(100)-oriented YFe₂GeP surface [No. 107], d_slab = 3.9 Å
functional: hybrid DFT (HSE06)
remark: doubtful
work function φ: 3.83 eV

(001)-oriented ZrBi surface [No. 129], d_slab = 18.8 Å
functional: SG4
work function φ: 4.35 eV

(010)-oriented La₆GeSe₅ surface [No. 12], d_slab = 19.3 Å
functional: DFT (r2SCAN)
work function φ: 2.31 eV

W2Mo2Co [Cm], (010) surface, 4.7 Å film
functional: hybrid DFT (HSE06)
work function φ: 3.75 eV